DFT results

AlCl₃ (C2/m, no. 12) / HSE06 hybrid DFT / calculated least direct gap 6.67 eV
BeGaBS₄ (P222, no. 16) / HSEsol / calculated least direct gap 3.09 eV / density 3.20 g/cm³